Relaxed structures from a DFT study of these cases:
- C on O's site with added H near the interface of amorphous SiO2 on β-Ga2O3(-201)
- C on O's site near the interface of amorphous SiO2 on β-Ga2O3(-201)

They can include metastable forms and reference structures, such as a clean host or a free molecule. Learned potentials proposed many of the starting structures, and made any amorphous part.

A periodic cell (CGa60O155Si33, net moment 2 μB), relaxed in HSE06:
249
Lattice="10.5862 0 0 0.3246 10.5813 0 0 0 27.0751" pbc="T T T"
Ga 4.109 6.836 0.318
Ga 7.996 0.596 0.376
Ga 10.264 2.898 0.67
Ga 1.76 4.767 0.698
O 9.78 1.117 0.838
O 3.512 5.167 0.839
O 5.827 7.179 0.921
O 8.048 9.401 0.901
O 1.432 3.03 1.113
O 8.975 6.541 1.054
O 2.072 0.326 1.213
Ga 6.381 8.842 1.341
O 10.765 8.892 1.265
O 6.941 1.644 1.407
O 3.039 8.002 1.384
O 4.119 2.382 1.49
O 6.295 4.478 1.476
O 5.138 10.113 1.53
O 9.067 3.87 1.586
O 0.831 5.988 1.684
Ga 4.56 4.089 2.225
Ga 0.151 0.081 2.281
Ga 5.32 1.215 2.342
Ga 7.44 3.234 2.308
Ga 6.582 6.105 2.344
Ga 9.037 8.466 2.279
Ga 2.477 2.099 2.41
Ga 1.488 7.546 2.431
Ga 3.527 9.611 2.421
Ga 9.69 5.471 2.547
O 7.205 8.008 2.981
O 0.783 1.534 3.298
O 1.711 9.31 3.326
O 9.524 10.06 3.256
O 2.975 3.685 3.395
O 5.074 5.682 3.388
O 10.04 7.291 3.418
O 3.477 0.743 3.463
O 5.785 2.87 3.465
O 7.956 5.329 3.462
O 6.371 0.097 3.633
O 8.536 2.273 3.65
O 0.137 4.379 3.727
O 4.544 8.534 3.673
O 2.326 6.529 3.784
Ga 8.035 0.605 4.174
Ga 10.227 2.685 4.203
Ga 1.844 4.817 4.242
Ga 4.046 6.873 4.269
Ga 6.195 9.049 4.264
Ga 1.553 9.404 5.224
Ga 3.413 0.925 5.309
Ga 5.604 3.064 5.277
Ga 7.783 5.213 5.307
Ga 9.941 7.314 5.289
O 1.04 7.752 5.843
O 3.228 9.822 5.839
O 5.097 1.389 5.867
O 7.293 3.539 5.864
O 9.474 5.643 5.888
O 0.065 0.02 5.989
O 7.894 0.704 6.045
O 6.592 6.4 6.039
O 8.733 8.498 6
O 2.261 2.129 6.088
O 10.102 2.804 6.068
O 4.449 4.237 6.093
O 1.686 4.903 6.102
O 3.858 7.015 6.107
O 6.025 9.151 6.082
Ga 9.403 10.033 7.027
Ga 6.099 0.351 7.124
Ga 0.697 1.542 7.076
Ga 8.306 2.445 7.087
Ga 2.894 3.658 7.119
Ga 10.511 4.534 7.11
Ga 5.06 5.777 7.103
Ga 2.085 6.656 7.084
Ga 7.207 7.916 7.107
Ga 4.238 8.79 7.118
O 9.527 1.182 8.051
O 6.754 1.88 8.146
O 8.947 3.955 8.147
O 3.276 5.405 8.114
O 0.539 6.072 8.129
O 5.45 7.545 8.091
O 2.69 8.187 8.107
O 7.617 9.675 8.08
O 4.858 10.346 8.111
O 1.093 3.307 8.165
O 10.43 8.924 8.222
O 1.715 0.462 8.305
O 6.096 4.717 8.342
O 8.248 6.807 8.305
O 3.914 2.606 8.377
Ga 9.939 7.27 8.828
Ga 7.779 5.136 8.921
Ga 1.515 9.376 8.854
Ga 3.377 0.936 8.961
Ga 5.589 3.059 8.974
Ga 9.393 1.294 9.91
Ga 5.271 7.686 9.945
Ga 0.934 3.401 10.047
Ga 3.113 5.525 9.959
Ga 7.462 9.818 9.952
O 6.988 8.098 10.409
O 9.212 10.165 10.352
O 0.494 1.703 10.537
O 4.792 5.998 10.472
O 2.604 3.893 10.616
O 9.812 7.269 10.688
O 4.19 8.925 10.685
O 1.319 9.395 10.692
O 3.201 1.144 10.781
O 5.502 3.263 10.838
O 7.632 5.216 10.8
O 2.023 6.761 10.773
O 6.027 0.347 10.867
C 8.197 2.338 11.03
O 10.34 4.523 11.002
Ga 7.967 7.033 11.604
Ga 10.221 9.163 11.61
Ga 0.488 6.165 11.674
Ga 2.696 8.379 11.726
Ga 5.708 4.957 11.787
Ga 1.493 0.714 11.892
Ga 4.668 10.464 11.947
Ga 6.437 1.864 12.015
Ga 3.583 2.804 11.964
Ga 8.709 4.13 12.072
O 8.639 8.636 12.466
O 6.346 6.493 12.635
O 10.389 0.154 12.657
O 2.935 10.017 12.672
O 4.782 1.592 12.797
O 4.19 4.429 12.843
O 0.67 7.86 12.836
O 1.95 2.317 12.905
O 1.397 5.174 13.029
O 8.933 5.932 12.981
O 3.617 7.298 13.021
O 6.958 3.749 13.234
O 5.663 9.374 13.192
O 7.491 0.714 13.436
Ga 9.213 1.251 13.426
O 9.682 3.016 13.379
Ga 7.437 9.488 13.514
Ga 3.08 5.682 13.566
Ga 0.848 3.535 13.697
Ga 5.348 7.64 13.719
Si 8.384 6.596 14.435
Si 0.529 7.892 14.459
O 7.355 7.862 14.536
Si 6.959 3.931 14.87
O 9.743 7.263 15.049
O 0.836 9.397 14.956
O 1.623 6.878 15.077
O 7.786 5.294 15.224
O 0.737 4.177 15.418
O 4.817 7.251 15.417
O 9.328 0.578 15.514
O 7.623 2.596 15.55
O 5.482 4.027 15.547
O 3.114 5.178 15.649
Si 1.472 5.493 15.928
Si 0.521 10.488 16.084
O 1.198 1.159 16.294
Si 8.099 1.321 16.392
O 3.238 2.826 16.445
Si 4.153 4.147 16.427
Si 4.856 8.054 16.767
O 3.919 9.404 16.827
O 6.919 0.325 16.867
O 6.386 8.491 17.146
Si 2.139 2.034 17.315
O 0.901 5.904 17.355
O 0.428 9.644 17.436
O 8.913 1.736 17.706
O 4.439 4.625 17.951
O 4.252 7.194 18.02
Si 6.764 9.798 17.999
O 3.049 1.088 18.225
O 8.064 4.14 18.193
O 1.291 2.957 18.342
Si 3.816 10.137 18.277
Si 10.738 6.277 18.735
O 9.118 6.422 18.706
Si 4.849 5.944 18.832
O 6.453 6.13 18.83
O 5.373 10.157 18.806
Si 8.44 2.731 18.875
Si 0.967 9.241 18.915
O 7.992 9.537 19.027
Si 7.877 5.464 19.111
O 2.557 9.48 19.091
O 0.73 7.684 19.221
O 7.081 2.172 19.558
Si 0.614 3.472 19.733
O 0.533 5.084 19.738
O 9.71 2.85 19.855
O 10.542 10.103 19.85
O 4.284 5.923 20.345
Si 8.997 9.796 20.282
O 7.888 4.97 20.647
O 8.097 0.446 21.13
Si 6.936 1.548 21.059
O 1.389 3.087 21.067
O 5.486 0.877 21.281
O 9.101 8.549 21.308
O 3.316 10.274 21.713
Si 4.385 5.597 21.947
Si 7.288 4.352 22.025
O 3.53 2.295 22.145
O 7.312 2.735 22.078
Si 4.127 0.816 22.157
O 5.726 4.725 22.156
Si 2.335 3.34 22.344
O 3.032 4.796 22.353
O 0.885 8.789 22.529
Si 9.827 8.647 22.764
Si 2.163 9.778 22.809
O 4.518 6.876 22.928
O 8.254 4.915 23.175
O 1.195 0.591 23.271
O 9.28 9.99 23.499
O 9.328 7.33 23.559
O 4.533 0.524 23.69
O 1.476 3.089 23.718
O 3.059 9.193 24.011
Si 8.273 6.219 24.133
O 6.742 6.656 24.249
Si 0.928 1.71 24.382
Si 5.229 7.188 24.385
O 5.527 8.774 24.627
Si 4.396 9.895 24.637
O 9.936 1.588 24.721
Si 9.003 0.237 24.887
O 8.724 5.8 25.605
O 4.302 6.688 25.588
O 7.689 0.725 25.653
O 1.677 1.405 25.795
O 9.929 9.697 25.909
O 4.079 10.457 26.119
O 0.229 7.228 26.305
O 1.801 9.364 26.324
Si 2.257 0.154 26.664
O 10.708 4.632 26.717
Si 0.37 8.775 26.695
Si 9.792 6.037 26.774

A periodic cell (CGa60O155Si33, charge -1, net moment 1 μB), relaxed in HSE06:
249
Lattice="10.5862 0 0 0.3246 10.5813 0 0 0 27.0751" pbc="T T T"
Ga 4.083 6.871 0.342
Ga 7.976 0.626 0.356
Ga 10.247 2.929 0.671
Ga 1.739 4.799 0.709
O 9.758 1.149 0.829
O 3.489 5.201 0.86
O 5.805 7.218 0.933
O 8.025 9.437 0.905
O 1.416 3.057 1.109
O 8.951 6.572 1.06
O 2.053 0.356 1.205
O 10.74 8.923 1.268
O 6.921 1.678 1.391
O 3.012 8.04 1.397
Ga 6.359 8.881 1.352
O 4.1 2.416 1.488
O 6.275 4.512 1.474
O 5.114 10.151 1.531
O 9.047 3.903 1.582
O 0.807 6.024 1.686
Ga 4.54 4.123 2.227
Ga 0.128 0.118 2.279
Ga 5.303 1.251 2.339
Ga 7.421 3.264 2.301
Ga 6.564 6.138 2.345
Ga 9.013 8.508 2.286
Ga 2.457 2.132 2.41
Ga 1.454 7.588 2.442
Ga 3.502 9.652 2.427
Ga 9.666 5.507 2.553
O 7.185 8.048 2.988
O 0.758 1.572 3.293
O 1.683 9.358 3.33
O 9.503 10.102 3.259
O 2.952 3.721 3.392
O 5.052 5.719 3.386
O 10.021 7.334 3.418
O 3.454 0.783 3.463
O 5.766 2.906 3.457
O 7.934 5.368 3.459
O 6.354 0.135 3.631
O 8.516 2.306 3.643
O 10.704 4.409 3.72
O 4.527 8.574 3.669
O 2.306 6.564 3.776
Ga 8.015 0.644 4.187
Ga 10.204 2.72 4.211
Ga 1.821 4.855 4.239
Ga 4.023 6.915 4.264
Ga 6.175 9.09 4.272
Ga 1.515 9.472 5.234
Ga 3.385 0.977 5.314
Ga 5.579 3.115 5.27
Ga 7.752 5.268 5.309
Ga 9.908 7.379 5.294
O 1.015 7.808 5.825
O 3.198 9.873 5.834
O 5.073 1.441 5.861
O 7.266 3.59 5.854
O 9.449 5.697 5.868
O 0.026 0.091 5.999
O 6.558 6.47 6.008
O 8.697 8.573 5.98
O 7.865 0.767 6.055
O 2.223 2.183 6.065
O 10.065 2.854 6.07
O 4.418 4.293 6.07
O 1.654 4.957 6.092
O 3.824 7.07 6.098
O 5.99 9.21 6.084
Ga 6.068 0.412 7.139
Ga 0.661 1.607 7.095
Ga 8.278 2.507 7.104
Ga 2.858 3.711 7.098
Ga 10.473 4.596 7.11
Ga 5.026 5.843 7.082
Ga 2.054 6.714 7.08
Ga 7.174 7.981 7.101
Ga 4.208 8.849 7.127
Ga 9.362 10.104 7.053
O 9.479 1.259 8.102
O 1.065 3.356 8.138
O 8.901 4.031 8.129
O 3.248 5.454 8.099
O 0.506 6.139 8.107
O 5.417 7.593 8.085
O 2.657 8.245 8.099
O 7.586 9.735 8.08
O 4.823 10.41 8.101
O 6.72 1.948 8.152
O 10.418 8.973 8.179
O 1.697 0.521 8.296
O 3.88 2.657 8.346
O 6.075 4.79 8.295
O 8.235 6.869 8.258
Ga 9.91 7.339 8.822
Ga 1.483 9.441 8.845
Ga 5.543 3.15 8.926
Ga 7.745 5.222 8.919
Ga 3.356 0.993 8.978
Ga 3.104 5.541 9.95
Ga 9.343 1.329 10.001
Ga 0.915 3.431 10.021
Ga 5.257 7.691 9.957
Ga 7.454 9.835 9.978
O 9.22 10.149 10.298
O 6.98 8.112 10.364
O 0.482 1.737 10.529
O 4.779 6.003 10.479
O 2.593 3.901 10.582
O 9.789 7.359 10.674
O 4.201 8.964 10.676
O 1.303 9.426 10.677
O 3.195 1.186 10.787
O 5.494 3.337 10.785
O 10.292 4.608 10.811
O 7.594 5.313 10.77
O 2.011 6.766 10.773
O 5.995 0.365 10.861
C 8.246 2.271 11.334
Ga 0.407 6.194 11.606
Ga 7.909 7.102 11.647
Ga 10.191 9.183 11.635
Ga 2.673 8.443 11.673
Ga 1.457 0.735 11.91
Ga 6.353 1.987 11.856
Ga 8.712 4.134 11.89
Ga 5.694 4.987 11.881
Ga 3.519 2.826 11.982
Ga 4.698 10.478 11.988
O 8.563 8.735 12.455
O 10.345 0.17 12.646
O 6.291 6.59 12.612
O 2.943 10.057 12.657
O 4.799 1.645 12.777
O 4.076 4.49 12.833
O 0.701 7.851 12.816
O 1.927 2.316 12.904
O 1.261 5.116 12.897
O 8.933 5.966 12.913
O 3.589 7.377 12.95
Ga 8.998 1.325 13.067
O 6.801 3.865 13.218
O 9.639 3.062 13.348
Ga 2.894 5.785 13.327
O 5.732 9.414 13.266
Ga 0.795 3.501 13.71
Ga 5.29 7.685 13.714
Ga 7.506 9.427 13.782
O 7.723 0.537 14.191
Si 8.489 6.531 14.444
Si 0.672 7.79 14.451
O 7.453 7.768 14.609
Si 6.954 3.93 14.866
O 1.778 6.648 14.923
O 9.883 7.162 15.019
O 1.061 9.236 15.009
O 7.899 5.229 15.2
O 0.934 4.082 15.421
O 4.797 7.218 15.382
O 7.622 2.592 15.462
O 5.524 4.122 15.631
O 9.575 0.434 15.684
Si 8.097 1.123 16.049
Si 1.582 5.404 16.025
Si 0.716 10.37 16.123
O 1.463 1.001 16.292
O 3.155 5.168 16.256
O 3.488 2.685 16.546
Si 4.283 4.082 16.65
O 6.943 0.104 16.676
Si 4.902 7.925 16.786
O 3.985 9.285 16.896
O 0.728 5.995 17.236
O 6.441 8.311 17.162
Si 2.325 1.899 17.337
O 8.672 1.684 17.516
O 0.704 9.5 17.474
Si 6.872 9.678 17.901
O 4.323 7.018 18.011
O 8.035 4.168 18.201
O 4.721 4.437 18.182
O 3.146 0.962 18.344
O 1.417 2.849 18.292
Si 3.941 10.017 18.349
Si 8.374 2.668 18.704
Si 10.755 6.239 18.728
O 9.149 6.415 18.831
O 5.523 10.049 18.794
Si 4.947 5.866 18.936
O 8.133 9.467 18.916
Si 1.13 9.122 18.975
O 6.524 6.176 19.061
Si 7.926 5.428 19.205
O 2.723 9.327 19.21
O 0.847 7.57 19.299
O 7.057 2.176 19.542
O 9.718 2.731 19.628
Si 0.621 3.353 19.617
O 0.589 4.965 19.604
O 10.657 10.005 19.855
Si 9.078 9.745 20.204
O 4.274 5.921 20.404
O 7.986 4.865 20.722
O 8.136 0.401 21.025
Si 6.959 1.493 21.006
O 1.324 3.014 21.02
O 5.51 0.81 21.285
O 9.117 8.522 21.276
O 3.324 10.203 21.734
Si 4.383 5.528 21.975
Si 4.136 0.762 22.135
O 3.498 2.222 22.075
O 7.316 2.64 22.093
Si 7.301 4.258 22.055
O 5.739 4.665 22.162
Si 2.301 3.27 22.273
O 3.024 4.712 22.335
O 0.873 8.735 22.557
Si 9.805 8.607 22.741
Si 2.156 9.723 22.815
O 4.485 6.795 22.979
O 1.18 0.535 23.27
O 8.215 4.83 23.253
O 9.288 7.285 23.529
O 9.247 9.944 23.491
O 4.513 0.505 23.688
O 1.453 3.039 23.663
O 3.044 9.155 24.035
Si 8.245 6.181 24.138
Si 0.906 1.678 24.349
O 6.719 6.631 24.27
Si 5.207 7.161 24.408
O 5.508 8.752 24.634
Si 4.38 9.877 24.637
O 9.912 1.562 24.683
Si 8.973 0.22 24.86
O 7.666 0.725 25.632
O 8.703 5.813 25.625
O 4.28 6.687 25.623
O 1.65 1.408 25.778
O 9.9 9.707 25.911
O 4.059 10.457 26.115
O 10.796 7.247 26.311
O 1.777 9.378 26.33
Si 2.238 0.169 26.656
O 10.693 4.658 26.725
Si 0.345 8.794 26.698
Si 9.771 6.06 26.784

A periodic cell (CGa60O155Si33, charge -1, net moment 1 μB), relaxed in HSE06:
249
Lattice="10.5862 0 0 0.3246 10.5813 0 0 0 27.0751" pbc="T T T"
Ga 4.107 6.855 0.327
Ga 7.998 0.608 0.382
Ga 10.268 2.907 0.674
Ga 1.763 4.779 0.7
O 9.784 1.126 0.834
O 3.516 5.179 0.83
O 5.83 7.194 0.918
O 8.049 9.413 0.9
O 1.439 3.038 1.101
O 8.974 6.551 1.051
O 2.072 0.336 1.213
O 10.763 8.904 1.262
O 6.939 1.659 1.403
O 3.036 8.02 1.384
Ga 6.382 8.856 1.352
O 4.123 2.392 1.484
O 6.298 4.487 1.467
O 5.137 10.127 1.528
O 9.067 3.884 1.575
O 0.83 6.008 1.67
Ga 4.564 4.1 2.222
Ga 0.158 0.09 2.284
Ga 5.322 1.227 2.348
Ga 7.443 3.247 2.31
Ga 6.587 6.114 2.337
Ga 9.039 8.48 2.282
Ga 2.481 2.111 2.409
Ga 1.485 7.559 2.439
Ga 3.531 9.623 2.431
Ga 9.693 5.484 2.547
O 7.211 8.016 2.979
O 0.788 1.549 3.288
O 1.714 9.326 3.326
O 9.528 10.074 3.25
O 2.977 3.7 3.381
O 5.076 5.694 3.374
O 10.048 7.304 3.412
O 3.485 0.756 3.461
O 5.788 2.882 3.46
O 7.957 5.335 3.452
O 6.382 0.1 3.622
O 8.547 2.279 3.635
O 0.15 4.383 3.706
O 4.558 8.539 3.662
O 2.338 6.532 3.768
Ga 8.041 0.616 4.18
Ga 10.233 2.696 4.204
Ga 1.851 4.827 4.244
Ga 4.053 6.882 4.271
Ga 6.204 9.057 4.271
Ga 1.554 9.425 5.236
Ga 3.42 0.937 5.316
Ga 5.608 3.08 5.279
Ga 7.785 5.233 5.305
Ga 9.943 7.338 5.292
O 7.302 3.551 5.842
O 1.051 7.762 5.821
O 3.238 9.829 5.825
O 5.11 1.398 5.853
O 9.485 5.655 5.856
O 0.063 0.048 5.982
O 7.898 0.726 6.041
O 6.589 6.424 6.015
O 8.729 8.532 5.97
O 2.265 2.146 6.07
O 10.108 2.821 6.059
O 4.446 4.256 6.073
O 1.694 4.917 6.094
O 3.858 7.026 6.102
O 6.022 9.164 6.08
Ga 9.399 10.058 7.038
Ga 6.1 0.372 7.136
Ga 0.7 1.564 7.083
Ga 8.309 2.467 7.088
Ga 2.901 3.67 7.119
Ga 10.514 4.554 7.104
Ga 5.059 5.794 7.101
Ga 2.091 6.671 7.089
Ga 7.208 7.939 7.101
Ga 4.242 8.803 7.13
O 9.519 1.213 8.059
O 6.759 1.903 8.139
O 1.11 3.316 8.142
O 8.945 3.988 8.117
O 3.283 5.415 8.117
O 0.54 6.096 8.099
O 5.451 7.547 8.091
O 2.686 8.209 8.09
O 7.618 9.691 8.068
O 4.855 10.366 8.096
O 8.274 6.831 8.25
O 10.447 8.935 8.184
O 1.728 0.477 8.285
O 6.109 4.724 8.3
O 3.933 2.611 8.358
Ga 9.951 7.293 8.826
Ga 7.779 5.178 8.894
Ga 1.516 9.4 8.854
Ga 3.386 0.95 8.969
Ga 5.598 3.083 8.982
Ga 9.337 1.334 9.936
Ga 0.977 3.387 10.03
Ga 3.157 5.503 9.982
Ga 5.29 7.642 9.968
Ga 7.466 9.805 9.961
O 9.225 10.152 10.303
O 7.011 8.076 10.373
O 0.485 1.708 10.52
O 4.839 5.947 10.488
O 2.651 3.858 10.598
O 7.665 5.288 10.742
O 9.849 7.303 10.672
O 4.204 8.892 10.681
O 1.334 9.389 10.68
O 5.986 0.307 10.837
O 3.187 1.129 10.777
O 5.554 3.253 10.828
O 2.064 6.752 10.769
O 10.424 4.597 10.879
C 8.249 2.349 11.189
Ga 7.97 7.032 11.606
Ga 10.22 9.163 11.592
Ga 0.516 6.183 11.665
Ga 2.708 8.369 11.724
Ga 8.811 4.111 11.846
Ga 1.485 0.701 11.893
Ga 5.748 4.893 11.877
Ga 4.687 10.434 11.949
Ga 6.462 1.812 11.985
Ga 3.58 2.779 11.991
O 8.634 8.638 12.443
O 10.366 0.161 12.621
O 6.35 6.49 12.63
O 2.943 10.005 12.665
O 4.793 1.567 12.773
O 0.692 7.851 12.826
O 1.947 2.302 12.908
O 4.159 4.413 12.853
O 8.945 5.916 12.933
Ga 9.067 1.371 12.955
O 1.386 5.15 13.02
O 3.626 7.286 13.023
O 5.694 9.352 13.197
O 6.828 3.744 13.252
O 9.687 3.061 13.353
O 7.491 0.666 13.535
Ga 3.057 5.68 13.562
Ga 7.478 9.462 13.575
Ga 0.832 3.509 13.717
Ga 5.361 7.627 13.72
Si 8.403 6.537 14.405
O 7.386 7.815 14.542
Si 0.543 7.864 14.451
Si 6.94 3.888 14.867
O 9.77 7.194 15.025
O 0.84 9.361 14.956
O 1.649 6.845 15.059
O 7.792 5.25 15.202
O 0.757 4.16 15.44
O 4.816 7.255 15.418
O 7.629 2.57 15.552
O 5.487 3.998 15.62
O 9.258 0.396 15.67
O 3.124 5.16 15.712
Si 1.485 5.48 15.945
Si 0.479 10.426 16.106
O 1.15 1.119 16.314
Si 8.078 1.274 16.387
O 3.222 2.787 16.483
Si 4.146 4.106 16.471
Si 4.843 8.042 16.774
O 6.835 0.359 16.908
O 3.898 9.384 16.859
O 6.366 8.489 17.17
Si 2.097 1.991 17.32
O 0.89 5.926 17.358
O 0.517 9.537 17.445
O 8.856 1.729 17.727
O 4.427 4.582 18.005
O 4.237 7.159 18.013
Si 6.732 9.807 18.012
O 8.055 4.155 18.206
O 2.986 1.046 18.258
O 1.256 2.928 18.349
Si 3.795 10.108 18.312
Si 10.729 6.268 18.746
O 9.11 6.434 18.724
Si 4.838 5.925 18.839
O 6.44 6.133 18.849
O 5.348 10.142 18.846
Si 8.404 2.735 18.874
Si 0.99 9.191 18.944
O 7.973 9.543 19.033
Si 7.869 5.475 19.121
O 2.577 9.422 19.164
O 0.736 7.645 19.296
O 7.038 2.213 19.586
Si 0.579 3.447 19.731
O 0.508 5.057 19.733
O 10.545 10.084 19.838
O 9.672 2.841 19.868
Si 8.995 9.806 20.266
O 4.278 5.928 20.358
O 7.879 4.986 20.663
O 8.113 0.47 21.111
Si 6.939 1.56 21.071
O 1.359 3.078 21.074
O 5.5 0.869 21.318
O 9.083 8.57 21.312
O 3.317 10.278 21.725
Si 7.283 4.357 22.033
Si 4.378 5.595 21.952
O 3.524 2.302 22.12
O 7.314 2.74 22.104
Si 4.124 0.825 22.163
O 5.718 4.723 22.174
Si 2.323 3.341 22.332
O 3.021 4.796 22.353
O 0.875 8.798 22.533
Si 9.814 8.665 22.761
Si 2.156 9.783 22.81
O 4.508 6.874 22.936
O 8.247 4.926 23.186
O 1.186 0.596 23.271
O 9.273 10.009 23.5
O 9.316 7.349 23.562
O 4.499 0.555 23.71
O 1.482 3.091 23.719
O 3.047 9.198 24.017
Si 8.268 6.232 24.138
O 6.736 6.667 24.261
Si 0.932 1.715 24.384
Si 5.224 7.202 24.384
O 5.525 8.792 24.597
Si 4.385 9.903 24.638
O 9.941 1.598 24.731
Si 9.002 0.25 24.891
O 8.725 5.812 25.607
O 4.298 6.721 25.594
O 7.69 0.741 25.657
O 1.691 1.407 25.791
O 9.925 9.704 25.906
O 4.08 10.445 26.129
O 0.227 7.239 26.299
O 1.795 9.374 26.323
Si 2.259 0.157 26.668
O 10.713 4.643 26.713
Si 0.365 8.784 26.696
Si 9.795 6.046 26.776
